Calculations on the (V_O + V_Zr) complex in HZO (Pc) (at an O site coordinated by 1 Hf and 2 Zr (mean distance 2.11 Å), magnetic moment 1 μB in charge state -1 and 0 μB in charge state -2) with HSE06 (remark: one charge is never the lowest (negative U)) yield an ε(-/2-) − E_v of 1.37 eV and an E_c − ε(-/2-) of 4.25 eV.
Calculations on Ba on Hf's site next to interstitial Li in monoclinic HfO2 (P21/c) (charge -1, atom: Ba with 8 O at 2.37 to 3.28 Å, part of the defect) with PBEsol ΔSCF on r²SCAN geometries (remark: such values missed their lab check, which had only other elements) yield a Ba 3d core-level shift with respect to Ba_Hf in the -2 charge state of 0.36 eV.
With LAK with a full core hole on r²SCAN geometries, we obtain for an O atom (of a hydroxyl; neighbours Ga at 1.95 Å (which has 5 O), Ga at 2.06 Å (5 O), In at 2.39 Å (6 O); H at 0.973 Å; 0.97 Å from the defect) at interstitial H (charge +1; as a hydroxyl; nearest metals Ga at 2.3 Å, Ga at 2.4 Å, In at 2.8 Å, Ga at 3.0 Å and Ga at 3.0 Å) in amorphous InGaO_x (In/Ga = 1/2) (convolved with a 1 eV broadening function, energies calibrated on the observed peak of ZnO) (remark: such values missed their lab check; a learned potential made the glass) an O K-edge XANES onset energy at σ = 0.25 Mb of 534.12 eV, an O K-edge XAS intensity-weighted average energy (IWAE, 528–548 eV) of 539.53 eV, a 1st peak energy in O K-XANES (of 2 peaks) of 536.3 eV and an E_peak (O K-edge XAS, 2nd of 2 peaks) of 540.9 eV.
With RPBE, we obtain for Si migration by the vacancy mechanism in Ni (Fm-3m) (path: the lowest for long-range travel, on Ni's site, paired with a vacancy of Ni) a diffusion barrier of 0.90 eV.
With rev-vdW-DF2, we obtain for the band of the O-H stretch of weakly hydrogen-bonded OH bonded to Si (6 modes per cell) at the reacting site after the step O-H* + MoO2Cl2 → O-MoO2Cl* + HCl on 4H-SiC(0001) slab with one OH adsorbed on every first-layer Si atom (in-plane cell area of 1.0 nm²) (remark: not checked against measurements; an idealized termination; the product may have lower forms) an IR band intensity per simulation cell (electric field along the surface normal) of 90 km/mol.
Calculations on an O atom (of a hydroxyl; neighbours In at 2.25 Å (which has 6 O), In at 2.25 Å (6 O), In at 2.63 Å (6 O); H at 0.972 Å; 0.97 Å from the defect) at interstitial H (charge +1; as a hydroxyl; nearest metals Ga at 2.5 Å, In at 2.5 Å, In at 2.6 Å, In at 2.6 Å and In at 3.1 Å) in amorphous InGaO_x (In/Ga = 3/1) with HSE06 ΔSCF on r²SCAN geometries (remark: a learned potential made the glass; without the cell's charged background, about 0.2 eV higher per unit of positive charge) yield an O 1s chemical shift in binding energy, referenced to the average of all O sites in the defect-free film of 1.53 eV.
With LAK with a full core hole on r²SCAN geometries, we obtain for a random O atom in amorphous In-Ga-Zn-O (In:Ga:Zn = 4:1:1) (pristine structure) (remark: such values missed their lab check; a learned potential made the glass) a centre of gravity of the oxygen K-edge absorption spectrum in the range 528–548 eV (broadened by 1 eV, calibrated to the experimental ZnO peak), mean for the 3 sites with 2 In and 2 Zn nearest neighbours of 538.32 eV, a mean O K-edge centroid energy for O bonded to 3 In (6 sites, 528–548 eV window, 1 eV broadening, calibrated against the experimental ZnO peak) of 538.06 eV, a centre of gravity of the oxygen K-edge absorption spectrum in the range 528–548 eV (broadened by 1 eV, calibrated to the experimental ZnO peak), mean for the 4 sites with 3 In and 1 Ga nearest neighbours of 538.50 eV, a centre of gravity of the oxygen K-edge absorption spectrum in the range 528–548 eV (broadened by 1 eV, calibrated to the experimental ZnO peak), mean for the 12 sites with 3 In and 1 Zn nearest neighbours of 538.23 eV, a mean O K-edge centroid energy for O bonded to 4 In (8 sites, 528–548 eV window, 1 eV broadening, calibrated against the experimental ZnO peak) of 538.12 eV and a site-averaged O K-edge XANES centroid for O coordinated by 1 In + 1 Ga + 1 Zn (3 sites, range 528–548 eV, broadening 1 eV, aligned to the experimental ZnO peak) of 538.63 eV.
Calculations on the aqueous cleavage of the Si-N bond of Si(CH3)(NH2)2-NHSiH3 (a cluster model of SiCN) by H2PO4⁻ (3 further explicit waters, etchant at 1 mol/L, associative path) with r²SCAN-D4/SMD//B3LYP-D4 (remark: this method missed its lab check; probably overstates the barrier, as another protonated group would leave first; ωB97M-V's Si-N barriers are far below those from measured etch rates) yield a Gibbs free energy barrier at 25 °C (largest rise from the reactants or any preceding minimum, including off-path minima) of 38.8 kJ mol⁻¹ and a log10 of the Eyring rate constant per bond (s⁻¹) at 25 °C and 1 M etchant of 6.0.
With ωB97M-V/C-PCM//B3LYP-D4, we obtain for the HCl-assisted oxidation by H2O2 in water of the Si-Ge bond in a Si(GeH3)3-GeH3 cluster representing SiGe (3 additional explicit water molecules, 1 M preassociated etchant, single-step oxidation) (remark: this method missed its lab check) a G_rel of the reactant complex (RC) at 25 °C, with the infinitely separated reactants set to zero of 55.1 kJ mol⁻¹ and a relative free energy of the product complex (PC) at 25 °C, with the sum of the isolated reactants set to zero of -370.4 kJ mol⁻¹.
With HSE06 ΔSCF on r²SCAN+rVV10 geometries, we obtain for a surface As atom (bonded to 2 Ga and In, and to F of the adsorbate; 0.7 Å below the adsorbate-free surface's top heavy atom) beside reacted SF6 (split into F3S (with no bond to the surface), F (on In), F (on As) and F (on Ga)) on bare (110) face of In0.5Ga0.5As (surface coverage 0.69 nm⁻²) (remark: its lab check passed, but had no case like this; the alloy is an ordered stand-in; other products may be lower) an As 3d5/2 BE shift from the substrate signal of 1.43 eV.
With r²SCAN+rVV10, we obtain for a ferroelectric o-phase (Pca21) ZrO2 (001) layer between two grounded Mo (110) contacts (8 cation planes thick, bcc Mo strained to fit the film, abrupt single-domain model, polarization counted from cubic fluorite, with 1/2 O removed and 1/2 F added for each outermost cation at its top interface, polarized toward the top interface, at the interface that the polarization points toward) (remark: not checked against measurements) a Zr(film)–Mo(electrode) contacts per unit interface area of 33.8 per nm², a shortest contact distance between film Zr and electrode Mo atoms of 2.75 Å and a mean contact distance between the film's zirconium and the electrode's molybdenum atoms of 3.38 Å.
With r²SCAN ΔSCF on r²SCAN+rVV10 geometries, we obtain for a P atom (in C4H10O3P; bonded to 3 O and C) of reacted BuPO3H2 (split into C4H10O3P (on Mo) and H (on O)) on Mo(110) surface with a 1/2 ML (2×1) oxygen overlayer in threefold sites (surface coverage 0.55 nm⁻²) (remark: not checked against measurements; other products may be lower) a core-level P 2p3/2 binding-energy shift (relative to P bonded to 3 O and C in gaseous BuPO3H2, after adding the adsorbate-free surface's work function) of -0.59 eV, an initial-state part of the P 2p3/2 shift (relative to P bonded to 3 O and C in gaseous BuPO3H2, after adding the adsorbate-free surface's work function) of 1.66 eV and a final-state (screening) part of the P 2p3/2 shift (relative to P bonded to 3 O and C in gaseous BuPO3H2, after adding the adsorbate-free surface's work function) of -2.25 eV.
With PBEsol, we obtain for the point defect Ir_Ta in cubic tantalum carbide (remark: not checked against measurements) a change in defect formation energy at -1.5% volumetric strain under hydrostatic deformation of -30 meV, a change in defect formation energy at +1.5% volumetric strain under hydrostatic deformation of 26 meV, a change in defect formation energy at -2% biaxial strain in the (001) plane of -84 meV, a change in defect formation energy at +2% biaxial strain in the (001) plane of 49 meV, a strain-induced shift in formation energy, uniaxial stress along [100], ε = -1% of -13 meV and a strain-induced shift in formation energy, uniaxial stress along [100], ε = +1% of 12 meV.
With r²SCAN+rVV10, we obtain for Pt on Mg's site in MgZnSe2 (P-4m2) (an ordered alloy) a r_min(Pt–Se), charge state q = 0 of 2.51 Å, a distance of the Pt atom from the lattice site, charge 0 of 0.17 Å, a r_min(Pt–Se), charge state q = -1 of 2.44 Å, a distance of the Pt atom from the lattice site, charge -1 of 0.79 Å, a r_min(Pt–Se), charge state q = -2 of 2.43 Å and a distance of the Pt atom from the lattice site, charge -2 of 1.00 Å.
Calculations on H_i in a-InGaZnO4 (N = 168 atoms, sample 8) with r²SCAN + transition-state theory (remark: a learned potential made the glass; not checked against measurements) yield a proton-to-deuteron diffusion coefficient ratio at 100 °C of 1.4, a proton-to-deuteron diffusion coefficient ratio at 200 °C of 1.4, a proton-to-deuteron diffusion coefficient ratio at 300 °C of 1.4 and a proton-to-deuteron diffusion coefficient ratio at 400 °C of 1.4.
Calculations on the point defect Ir_Zn in cubic zinc telluride (F-43m) with HSE06 yield a q_max (stable charge states) of 1 e and a lowest stable charge state of -1 e.
With LC-ωPBE-D3(BJ)/SMD//B3LYP-D4, we obtain for the aqueous cleavage of the Si-O bond of SiF-O at a corner of the cube Si8O12, whose other corners bear H (a cluster model of SiO2) by water (helped by H3PO4) (associative pathway, 3 additional explicit waters, etchant concentration 1 mol/L) (remark: this method missed its lab check) an overall free-energy barrier ΔG‡ (25 °C, largest climb from the reactants or any earlier minimum) of 67.9 kJ mol⁻¹ and a log10 of the Eyring rate constant per bond (s⁻¹) at 25 °C and 1 M etchant of 0.9.
With r²SCAN ΔSCF on r²SCAN+rVV10 geometries, we obtain for an O atom (in C4H11O3Ti; bonded to H and Ti; accepting an H bond from O, donating an H bond to O) of the adsorbed product of the step O-Ti(OEt)3* + H2O → O-Ti(OH)(OEt)2* + EtOH (earlier: Ti(OEt)4 monomer binds at O-H and loses OEt as EtOH) on hydroxylated anatase TiO2(001) at a terminal OH coverage of 4.7 nm⁻² (surface coverage 0.78 nm⁻²) (remark: not checked against measurements; the real surface's full reconstruction is left out; the product may have lower forms) an O 1s XPS peak shift in binding energy, referenced to O with 2 bonded H neighbours in H2O vapour of -3.40 eV, an initial-state contribution to the oxygen 1s chemical shift from oxygen with 2 bonded hydrogen neighbours in H2O vapour of 0.33 eV and a core-hole screening part of the O 1s CLS relative to O coordinated to 2 H in an isolated H2O molecule of -3.73 eV.
Calculations on Cl bound to the N vacancy in tetragonal dititanium nitride (P42/mnm) (chlorine with 6 Ti in its first coordination shell) with r²SCAN (remark: not checked against measurements; the lowest interstitial has a host atom off its site, which may take a high barrier to reach; in the undisturbed crystal it would dissolve less, bind to vacancies more strongly and perhaps move faster) yield a vacancy trapping energy of interstitial chlorine neglecting zero-point energy (positive when trapping is favorable) of 1.91 eV and an interstitial Cl–vacancy binding energy including zero-point energy (positive = attractive) of 1.91 eV.
Calculations on the etch step (*Si)(*SiH)SiF2 + HF(g) + HF(g) → (*Si)SiF3 + *SiH2 + HF(g) (HF breaking the Si-Si chain bond, with a second HF as the proton's relay; once the site has reacted with 1 HF) on H-terminated Si(110) (one H per surface Si atom) (simulation cell of 1.25 nm²) with transition-state theory on HSE06-D3(BJ)//r²SCAN+rVV10 (remark: r2SCAN+rVV10 missed its lab check on barriers; a lower path may exist; other bonds change too) yield a log10 k (k in s⁻¹, reaction from the adsorbed state, 25 °C) of -17.3, a log10 k (k in s⁻¹, reaction from the adsorbed state, 250 °C) of -5.3 and a log10 k (k in s⁻¹, reaction from the adsorbed state, 600 °C) of 1.0.
With ωB97X-D3(BJ), we obtain for the reactant complex of the gas-phase protolysis Nb(CH3)3Cl2 + CH3OH → Nb(CH3O)(CH3)2Cl2 + CH4 (singlet) a Nb-C bond length (bond that breaks during the reaction) of 2.16 Å, a Mayer bond order of the reaction's scissile Nb–C bond of 1.08, a H-O bond length (bond that breaks during the reaction) of 0.96 Å, a Mayer bond order of the reaction's scissile H–O bond of 0.95, a r_Nb–O (bond formed during the reaction) of 2.53 Å and a Mayer bond order (MBO) of the Nb–O bond created during the reaction of 0.21.
Calculations on the etch step SF4(g) → F (on 1 Ni) + SF3 (on 2 Ni and 1 O), with the surface's Ni-O parted (SF4 breaking its S-F bond) on NiO (100) surface, no adsorbates (surface area of 1.38 nm² per cell) with r²SCAN+rVV10 (remark: no Hubbard U; the path starts from an adduct; the saddle covers only a later part of the step) yield a zero-point correction to the activation barrier from the adsorbed state of 0.00 eV.
With CCSD(T)//ωB97X-D3(BJ), we obtain for the gas-phase protolysis WO(OH)F3 + H2O → WO(OH)2F2 + HF (remark: the same calculation in ωB97M-V missed its lab check on activation energies; the saddle lies below the separated products; its basis overbinds saddles with such heavy atoms, so the barrier is probably too low) an enthalpic barrier at 298 K from infinitely separated reactants along the singlet reaction path of -0.8 kJ mol⁻¹.
With PBE0-D3(BJ)//ωB97X-D3(BJ), we obtain for the gas-phase ligand exchange BH2Br + AlH3 → BH3 + AlH2Br (remark: not checked against measurements) an enthalpy of reaction at 298 K of -69.6 kJ mol⁻¹.